compound, symmetry, theory, result, experiment
Rb3Li2TiF9, "P-3m1, no. 164", r2SCAN shifted to the HSE06 gap, n_o(589 nm) 1.49; n_c(589 nm) 1.50, -
Ba3ZrF10, Cmcm, r2SCAN shifted to the HSE06 gap, a-axis refractive index at 589 nm 1.56; b-axis refractive index at 589 nm 1.55; n_c(589 nm) 1.57, -
K2ErIO6, "R-3m, no. 166", r2SCAN shifted to the HSE06 gap, n_o(589 nm) 1.75; n_c(589 nm) 1.79, -
MoSe3SBr, "P-1, no. 2", r2SCAN+rVV10 shifted to the HSE06 gap, "RI at 589 nm (12° from the c axis) 3.02; a-axis refractive index at 589 nm 3.55; n(589 nm, E nearly ⊥ ac) 3.84", -
AgRuF6, P-31c, r2SCAN shifted to the HSE06 gap, n_o(589 nm) 3.79; n_c(589 nm) 4.19, -
Ac5As2O10Cl, C2/m, r2SCAN shifted to the HSE06 gap, RI at 589 nm (8° from the c axis) 1.94; b-axis refractive index at 589 nm 1.98; refractive index at 589 nm nearly normal to the bc plane 2.01, -
TlHoTe2, "R-3m, no. 166", r2SCAN+rVV10 shifted to the HSE06 gap, n_o(589 nm) 3.37; n_c(589 nm) 3.45, -
C2HO2Cl3, "P2_1/c, no. 14", r2SCAN+rVV10 shifted to the HSE06 gap, b-axis refractive index at 589 nm 1.63; RI at 589 nm (7° from the c axis) 1.64; refractive index at 589 nm nearly normal to the bc plane 1.75, -
Na2PrErSe4, P2/m, r2SCAN+rVV10 shifted to the HSE06 gap, refractive index at 589 nm normal to the ab plane 2.43; b-axis refractive index at 589 nm 2.62; a-axis refractive index at 589 nm 2.63, -
SrGa2Te4, I4/m, r2SCAN+rVV10 shifted to the HSE06 gap, n_o(589 nm) 3.26; n_c(589 nm) 3.67, -
Na2TlPuCl6, "R3, no. 146", r2SCAN+rVV10 shifted to the HSE06 gap, n_o(589 nm) 1.71; n_c(589 nm) 1.70, -
Ca2NiSbO6, P-1, r2SCAN+U shifted to the HSE06 gap, refractive index at 589 nm in a direction 38° from the a axis 2.55; refractive index at 589 nm for light polarized at 40° to b 2.97; RI at 589 nm (18° from the c axis) 3.06, -
Ca2BiCrO6, Cmc21, r2SCAN+U shifted to the HSE06 gap, a-axis refractive index at 589 nm 2.04; b-axis refractive index at 589 nm 2.01; n_c(589 nm) 2.14, -
CsPdHCl6, "P-1, no. 2", r2SCAN+rVV10 shifted to the HSE06 gap, refractive index at 589 nm for light polarized at 7° to b 2.29; refractive index at 589 nm nearly normal to the ab plane 2.42; refractive index at 589 nm in a direction 4° from the a axis 2.70, -
TlMnIn2O6, "P1, no. 1", r2SCAN+U shifted to the HSE06 gap, refractive index at 589 nm in a direction 43° from the a axis 2.34; refractive index at 589 nm for light polarized at 59° to b 2.36; RI at 589 nm (27° from the c axis) 2.47, -
Sn3O2F2, "Pnma, no. 62", r2SCAN+rVV10 shifted to the HSE06 gap, a-axis refractive index at 589 nm 2.31; b-axis refractive index at 589 nm 2.10; n_c(589 nm) 2.20, -
SrCuAs, P63/mmc, r2SCAN shifted to the HSE06 gap, n_o(589 nm) 4.63; n_c(589 nm) 3.80, -
Na4Pa3NbN8, R-3m, r2SCAN shifted to the HSE06 gap, n_o(589 nm) 3.00; n_c(589 nm) 2.32, -
CsTl2BiBr6, R3, r2SCAN shifted to the HSE06 gap with spin–orbit coupling, n_o(589 nm) 2.20; n_c(589 nm) 2.18, -
ZnMnRuO6, "P4_2nm, no. 102", r2SCAN+U shifted to the HSE06 gap, n_o(589 nm) 4.04; n_c(589 nm) 3.58, -
manganese dichloride, "P-3m1, no. 164", r2SCAN+U+rVV10 shifted to the HSE06 gap, n_o(589 nm) 1.87; n_c(589 nm) 1.81, "MnCl2 (phase not stated): refractive index 1.708 (in the basal plane, white light), refractive index 1.622 (along c, white light)"
Ba3Mn2NbO9, "C2/m, no. 12", r2SCAN+U shifted to the HSE06 gap, RI at 589 nm (35° from the c axis) 3.66; b-axis refractive index at 589 nm 2.61; refractive index at 589 nm in a direction 37° from the a axis 2.84, -
NaAgPdF6, "P-31c, no. 163", r2SCAN shifted to the HSE06 gap, n_o(589 nm) 2.73; n_c(589 nm) 2.88, -
C6H4N2S3, "Cc, no. 9", r2SCAN+rVV10 shifted to the HSE06 gap, RI at 589 nm (47° from the c axis) 1.85; b-axis refractive index at 589 nm 2.03; refractive index at 589 nm in a direction 43° from the a axis 2.12, -